Task: estimate the r2SCAN result for SiC (space group P3m1, trigonal) (remark: doubtful: it includes the strain energy of another functional's geometry).
Answer: relative energy E_rel (reference: P63mc structure) 1.01 meV per atom